r²SCAN+U gives VAsO2 (space group C2/m) an O 2p PDOS per atom integrated over occupied states of 4.9 and an E_F-referenced center of mass of the occupied O 2p partial DOS of -5.43 eV.
r²SCAN+rVV10 predicts that KN2SO2F5 (space group P21/m) has a K 3p PDOS per atom integrated over occupied states of 6.0, a barycentre of the filled part of the K 3p band referenced to the valence band edge E_v of -11.16 eV, a N 2p PDOS per atom integrated over occupied states of 2.7, a barycentre of the filled part of the N 2p band referenced to the valence band edge E_v of -4.20 eV, a S 3p PDOS per atom integrated over occupied states of 1.3 and a barycentre of the filled part of the S 3p band referenced to the valence band edge E_v of -9.77 eV.
r²SCAN+U gives NpK₂RbCl₆ (space group P2₁/c) a Rb 4p PDOS per atom integrated over occupied states of 6.0, a barycentre of the filled part of the Rb 4p band referenced to the valence band edge E_v of -10.54 eV, a K 3p PDOS per atom integrated over occupied states of 6.0, a barycentre of the filled part of the K 3p band referenced to the valence band edge E_v of -13.51 eV, a Np 6d PDOS per atom integrated over occupied states of 1.7 and a Np 5f PDOS per atom integrated over occupied states of 4.2.
r2SCAN predicts that Al₄CuRhSc₂ (space group Amm2) has an Al 3p PDOS per atom integrated over occupied states of 2.4 and an E_F-referenced center of mass of the occupied Al 3p partial DOS of -3.06 eV.
r2SCAN predicts that PbZrO4 (space group I41/a) has an O 2p PDOS per atom integrated over occupied states of 4.9 and a barycentre of the filled part of the O 2p band referenced to the valence band edge E_v of -1.98 eV.
r2SCAN gives InFeRh₂ (space group P4/mmm) a Rh 4d PDOS per atom integrated over occupied states of 8.5, an E_F-referenced center of mass of the occupied Rh 4d partial DOS of -2.70 eV, a Fe 3d PDOS per atom integrated over occupied states of 6.3, an E_F-referenced center of mass of the occupied Fe 3d partial DOS of -4.00 eV, an In 5s PDOS per atom integrated over occupied states of 1.0 and an E_F-referenced center of mass of the occupied In 5s partial DOS of -7.07 eV.
r2SCAN predicts that Cu₂Pt₃Pd₇ (space group P2/m) has a Pd 4d PDOS per atom integrated over occupied states of 9.3, an E_F-referenced center of mass of the occupied Pd 4d partial DOS of -2.68 eV, a Pt 5d PDOS per atom integrated over occupied states of 9.0, an E_F-referenced center of mass of the occupied Pt 5d partial DOS of -2.98 eV, a Cu 3d PDOS per atom integrated over occupied states of 9.8 and an E_F-referenced center of mass of the occupied Cu 3d partial DOS of -2.06 eV.
r2SCAN gives MnZr₃Sc₃Te₂ (space group P-62m) a Sc 3d PDOS per atom integrated over occupied states of 1.9, an E_F-referenced center of mass of the occupied Sc 3d partial DOS of -1.57 eV, a Zr 4d PDOS per atom integrated over occupied states of 3.3, an E_F-referenced center of mass of the occupied Zr 4d partial DOS of -1.58 eV, a Mn 3d PDOS per atom integrated over occupied states of 5.7 and an E_F-referenced center of mass of the occupied Mn 3d partial DOS of -2.52 eV.
r2SCAN predicts that Hf₃CeO₈ (space group P-1) has an O 2p PDOS per atom integrated over occupied states of 4.9 and a barycentre of the filled part of the O 2p band referenced to the valence band edge E_v of -2.13 eV.
r²SCAN+rVV10 gives HfBaSe₃ (space group P6₃/mmc) a Ba 5p PDOS per atom integrated over occupied states of 6.0, an E_F-referenced center of mass of the occupied Ba 5p partial DOS of -13.59 eV, a Hf 5d PDOS per atom integrated over occupied states of 2.8, a Se 4p PDOS per atom integrated over occupied states of 4.8 and an E_F-referenced center of mass of the occupied Se 4p partial DOS of -2.53 eV.
r²SCAN+rVV10 predicts that K3NbTe4 (space group I-43m) has a Te 5p PDOS per atom integrated over occupied states of 4.7 and a barycentre of the filled part of the Te 5p band referenced to the valence band edge E_v of -1.48 eV.
r²SCAN+U gives orthorhombic perovskite MnNaF₃ a Mn 3d PDOS per atom integrated over occupied states of 5.1, a barycentre of the filled part of the Mn 3d band referenced to the valence band edge E_v of -1.62 eV, a F 2p PDOS per atom integrated over occupied states of 5.8 and a barycentre of the filled part of the F 2p band referenced to the valence band edge E_v of -4.19 eV.
r2SCAN gives AgPdCaSr (space group Amm2) a Pd 4d PDOS per atom integrated over occupied states of 9.7, an E_F-referenced center of mass of the occupied Pd 4d partial DOS of -2.56 eV, an Ag 4d PDOS per atom integrated over occupied states of 9.9 and an E_F-referenced center of mass of the occupied Ag 4d partial DOS of -5.20 eV.
r²SCAN+rVV10 gives C6H5BF2O2 (space group P21/c) a C 2p PDOS per atom integrated over occupied states of 2.7, a barycentre of the filled part of the C 2p band referenced to the valence band edge E_v of -4.66 eV, a H 1s PDOS per atom integrated over occupied states of 0.6, a barycentre of the filled part of the H 1s band referenced to the valence band edge E_v of -6.30 eV, a B 2p PDOS per atom integrated over occupied states of 1.3 and a barycentre of the filled part of the B 2p band referenced to the valence band edge E_v of -5.18 eV.
r2SCAN gives CdLi₃Na₃Cl₈ (space group R-3m) a Cd 4d PDOS per atom integrated over occupied states of 10, a barycentre of the filled part of the Cd 4d band referenced to the valence band edge E_v of -6.30 eV, a Cl 3p PDOS per atom integrated over occupied states of 5.7 and a barycentre of the filled part of the Cl 3p band referenced to the valence band edge E_v of -1.26 eV.
r2SCAN predicts that Ca2Pd2As (space group Immm) has a Pd 4d PDOS per atom integrated over occupied states of 9.5, an E_F-referenced center of mass of the occupied Pd 4d partial DOS of -3.13 eV, an As 4s PDOS per atom integrated over occupied states of 1.8, an E_F-referenced center of mass of the occupied As 4s partial DOS of -11.22 eV, an As 4p PDOS per atom integrated over occupied states of 4.3 and an E_F-referenced center of mass of the occupied As 4p partial DOS of -3.27 eV.